DFT results

Compound & Space group & Case & Method & Remark & Result \\
\hline
AgCdInS3 & Cm & interstitial H, in the growth that favours it most & r²SCAN+rVV10 with HSE06 band edges & - & formation energy for E$_F$ in the middle of the band gap 0.97 eV \\
Gd$_6$IrO$_{12}$ & R$\bar{3}$ & (11$\bar{2}$0) surface plane, Gd-terminated, with O beneath, from the bulk band edges & r²SCAN & - & electron affinity 2.95 eV \\
Si & - & substitutional In neighboring substitutional P (In$_{\mathrm{Si}}$–P$_{\mathrm{Si}}$) & HSE06 & - & binding energy of the complex (positive = bound) for In$_{\mathrm{Si}}^{-1}$ + P$_{\mathrm{Si}}^{+1}$ ⇌ (In$_{\mathrm{Si}}$-P$_{\mathrm{Si}}$)$^{0}$ 0.88 eV \\
Na2TeCl6 & R-3 & - & r²SCAN+rVV10 & - & E$_{vac}$ − E$_{CBM}$ (monolayer) 4.16 eV; vertical distance between the top and bottom atoms of a layer 2.90 Å; lattice strain on going from bulk to free-standing monolayer 0.0 %; basal spacing of the crystal 5.78 Å; closest interlayer contact distance 3.70 Å \\
GaS & R-3m & Br on S's site & r²SCAN+rVV10 with HSE06 band edges & further charges may be stable & (+1/-1) thermodynamic transition level above the valence band edge 1.74 eV; (+1/-1) thermodynamic transition level below the conduction band edge 0.68 eV \\
matlockite-type BiOCl & - & antisite O on the Cl sublattice (O$_{\mathrm{Cl}}$) & r²SCAN+rVV10 with HSE06 band edges & - & FWHM at 300 K of the luminescence from electron capture by a centre of charge 0 0.67 eV \\
chalcopyrite BeSnAs2 & I-42d & O on As's site, in the growth that favours it most & r²SCAN with HSE06 band edges & - & formation energy for E$_F$ in the middle of the band gap 3.24 eV \\
GeAs$_2$Se$_4$ & R$\bar{3}$m & (10$\bar{1}$4) surface plane, Se-terminated, with As beneath, from the bulk band edges & HSE06 & - & electron affinity 4.26 eV \\
alpha-FeP$_4$ & - & (010) surface plane, terminated by 2 P, with Fe, 2 P, 2 P, Fe, 2 P, 2 P and Fe beneath, from the bulk band edges & r²SCAN & - & ionization potential 5.28 eV \\
In$_2$TeS$_2$ & I4$_1$md & (001) surface plane, terminated by half a layer of In, with Te beneath, from the bulk band edges & HSE06 & - & ionization potential 5.71 eV \\
wolframite-type GaTaO4 & P2/c & Cl on O's site, site 4g at 0.23 0.11 0.92 & r²SCAN with HSE06 band edges & - & ZPL energy for hole capture by the 0 charge state 4.14 eV; relaxation energy E$_{rel}$ (hole capture, initial charge 0) 1.15 eV; mean phonon energy ħω for hole capture at q = 0 66 meV; lower bound on the Huang–Rhys factor S for hole capture in charge state 0 17.4; crossing-point barrier for nonradiative multiphonon hole capture by the center in charge state 0 1.95 eV; E$_{em}$ (radiative h⁺ capture, initial charge 0) 2.99 eV \\
monoclinic HfO$_2$ & P2$_1$/c & Mg atom occupying a Hf lattice site neighboring a Ti atom occupying a Hf lattice site (Mg$_{\mathrm{Hf}}$–Ti$_{\mathrm{Hf}}$) & r²SCAN & - & energy of the lowest-lying structure found with net charge -2 and pair distance 4.54 Å, referenced to the closest pair 0.21 eV \\